Computed values

rhombohedral Ti<sub>5</sub>C<sub>3</sub>O<sub>2</sub> [#166] was studied in DFT-r2SCAN, where its theoretical density equals 5.05 g/cm3, its signed distance to the hull of all other phases (positive above) equals 29 meV atom⁻¹, its cohesive energy equals 6.95 eV/atom and its Fermi-level density of states equals 0.30 per eV per atom. Within DFT-r2SCAN, trigonal Hf<sub>4</sub>N [#164] is found to have a compression modulus of 142 GPa.